{"formula": "CuPtSr₂", "sg": "R3m", "case": "same cell size and shape as Sr₂NiCu", "xc": "PBEsol", "mean distance to the closest neighbouring atom [Å]": 2.757, "average distance from the Pt site to its 3 nearest neighbors [Å]": 2.398}